Computed values

transition-state theory on rev-vdW-DF2//r2SCAN+rVV10 gives the reaction HfCl4 → HfCl3* + Cl* at a full inhibitor layer of octylphosphonic acid (bound by OctPO3H2 + OH* → PC8H17O3* + H* + H2O; 5.0 per nm²) on amorphous HfO2 with 6.7×10¹⁴ OH/cm² (supercell area 1.19 nm², p_gas = 10 Pa) (remark: not checked against measurements; from a constrained structure, not a true saddle; one patch of a glass that a learned potential made; the reference layer relaxed to a lower form; with estimated vibrations) a decadic logarithm of the rate coefficient in s⁻¹ for reaction out of the adsorbed state at 250 °C of -26.4. transition-state theory on HSE06-D3(BJ)//r2SCAN+rVV10 gives the reaction O-H* + CoCp(CO)2 → O-Co(CO)2* + CpH (CoCp(CO)2 = dicarbonyl(cyclopentadienyl)cobalt) at a full inhibitor layer of acetic acid (bound by AcOH + OH* → C2H3O2* + H2O; 3.4 per nm²) on amorphous SiO2 with 4.1×10¹⁴ OH/cm² (supercell area 1.45 nm², p_gas = 10 Pa) (remark: not checked against measurements; from a constrained structure, not a true saddle; one patch of a glass that a learned potential made; the slab has a lower form; with estimated vibrations) a decadic logarithm of the rate coefficient in s⁻¹ for reaction out of the adsorbed state at 250 °C of -16.7.